DFT results

orthorhombic Cu2BaS2
functional: r2SCAN
K_0: 73 GPa

rhombohedral TaW2Mo2 intermetallic [R-3m]
functional: r2SCAN
K_0: 280 GPa

trigonal barium copper aluminum silicide Ba2Cu4AlSi [P-3m1]
functional: r2SCAN
K_0: 59 GPa

orthorhombic strontium lanthanum copper selenide SrLaCuSe3 [Pnma]
functional: r2SCAN
K_0: 58 GPa

tetragonal SnHf2SiO8 [I-42m]
functional: r2SCAN
K_0: 233 GPa

orthorhombic FeBeZnRb2Te4 [I222]
functional: r²SCAN+rVV10
K_0: 24 GPa

trigonal lanthanum gold telluride La6AuTe5 [P-3m1]
functional: r²SCAN+D4
K_0: 58 GPa

hexagonal Ni3HgIn2 intermetallic [P6/mmm]
functional: r2SCAN
K_0: 114 GPa

rhombohedral rubidium barium fluoride Rb2Ba5F12 [R-3m]
functional: r²SCAN+rVV10
K_0: 49 GPa

Na8Mg9Al6SiP16 [Cm]
functional: r2SCAN
K_0: 45 GPa

tetragonal calcium lead fluoride Ca2PbF6 [I4/mmm]
functional: r²SCAN+rVV10
K_0: 87 GPa

rhombohedral Ni2K2C6O15 [R-3c]
functional: r²SCAN+U
K_0: 36 GPa

hexagonal Al7Th6CsGe2Si9 [P-6m2]
functional: r2SCAN
K_0: 80 GPa

orthorhombic gallium iodide GaI3 [Cmc21]
functional: r2SCAN
K_0: 5 GPa

Cd3AsI2Br [Pm]
functional: r²SCAN+rVV10
K_0: 17 GPa

V6CN [P-1]
functional: r2SCAN
K_0: 230 GPa